Computed values

With PW91, we obtain for Mn<sub>3</sub>InC in Pm-3m (no spin) a density of electronic states g(E) within roughly 0.4 eV on either side of the Fermi level of 1.646 states/eV per atom.

With revPBE+D3(BJ), we obtain for MgZnO<sub>2</sub> in R-3m (+2% biaxial strain in the (0001) plane) a harmonic mean of the directional hole effective masses of 1.212 m_e and an elastic strain energy of 7.339 meV atom⁻¹.

Calculations on Pb4SSeTe2 in C2/m (+1.5% uniaxial strain along [100], other dimensions held) with DFT (LDA) yield a mean nearest-neighbour distance of 3.035 Å, a minimum first-shell distance around S of 2.969 Å and a distance from sulfur to the furthest atom in its first coordination sphere of 2.981 Å.

Calculations on Pb<sub>2</sub>HfZrO<sub>6</sub> in I4/m with MACE-MPA-0 (machine-learned potential) (remark: without LO-TO splitting) yield a highest phonon wavenumber at q = 0 (without LO–TO splitting) of 754 cm^-1.

Calculations on FeCoB2 in Pmc21 with SevenNet-0 (machine-learned potential) yield an E<sub>f</sub> of -0.42 eV/atom.

With PET-OMat-S (machine-learned potential), we obtain for CoAgCu<sub>2</sub> in P4/mmm (at 5 GPa) a volume per atom of 12.7 A^3/atom.

Calculations on ZnMnO<sub>2</sub> in P4mm with DFT (LDA) (remark: doubtful: it includes the strain energy of another functional's geometry) yield an E<sub>f</sub> of -1.28 eV/atom.

With PBE0@PBE, we obtain for AlB3N4 in C2/m (+0.5% biaxial strain in the (001) plane) a calculated band gap E<sub>g</sub> of 4.75 eV.